[PBEsol+DMFT] orthorhombic vanadium silicide (VSi) (space group Pnma): largest lasting magnetic moment of any d shell in the paramagnetic regime = 0.367 μB, maximum short-time (τ = 0) d-shell moment = 1.902 μB, mass enhancement m*/m = 1.385
[optB86b-vdW] cubic Hf-Co-In compound HfCo2In (space group Fm-3m): volume = 15 Å³/atom